| Crystal | Symmetry | Method | Result |
|---|---|---|---|
| LaSc2In3 | No. 123 | DFT-r2SCAN | reflectance (450 nm) 51 %; reflectance (550 nm) 56 %; reflectance (633 nm) 56 %; reflectance (650 nm) 57 % |
| Dy6FeSb2 | No. 189 | r2SCAN+rVV10 | electrons per atom (filled shells, Dy 5d) 2.2; band centre from the Fermi level (filled shells, Dy 5d) -1.72 eV; electrons per atom (filled shells, Fe 3d) 6.7; band centre from the Fermi level (filled shells, Fe 3d) -2.57 eV; electrons per atom (filled shells, Sb 5s) 1.5; band centre from the Fermi level (filled shells, Sb 5s) -9.84 eV |
| CaPb4Te5 | No. 139 | r2SCAN+rVV10 | band centre from the valence band top (filled shells, Te 5p) -1.92 eV |
| BaMn2Al9 | P6/mmm | DFT-r2SCAN | interband ε2 (3 eV) 17; interband ε2 (5 eV) 8.0 |
| Zr2Co2Ni | C2/c | DFT-r2SCAN | field gradient Vzz (Zr) 3.51 ×10²¹ V/m²; field gradient's asymmetry (Zr) 0.57; quadrupole coupling size (Zr) 15.0 MHz; highest NQR line (Zr) 4.25 MHz; field gradient Vzz (Co) -1.78 ×10²¹ V/m²; field gradient's asymmetry (Co) 0.48 |
| Pb2AtBr3 | No. 156 | r2SCAN+rVV10 | mean Bader basin volume (Pb) 26.2 Å³; mean Bader basin volume (At) 51.4 Å³; mean Bader basin volume (Br) 39.5 Å³ |
| BaAlUO5 | No. 15 | r2SCAN+U | nearest neighbours (Al–O) 1.79 Å; nearest neighbours (U–O) 2.10 Å; nearest neighbours (Ba–O) 2.58 Å |
| Ta4MnGe | No. 124 | r2SCAN with spin–orbit coupling | magnetic anisotropy constant -5.36 MJ/m³; magnetic anisotropy energy -3.3 meV per magnetic atom |